| compound | case | method | remark | mean bond distance of OH bridging 2 cations on the side with the higher vacuum level [angstrom] | ⟨q_Bader⟩ for OH coordinated by 2 cations on the higher-E_vac surface [e] |
|---|---|---|---|---|---|
| isolated slab with 6 metal-atom layers built from bulk P42/nmc ZrO₂ in the (110) orientation | indexed on a 3.6 × 3.6 × 5.2 Å cell, with 1 HCl taken up on each face per 26 Å² cell | r²SCAN+rVV10 | not checked against measurements; it may have no barrier to the lower form; sensitive to the arrangement of H; only metastable | 2.09 | -0.65 |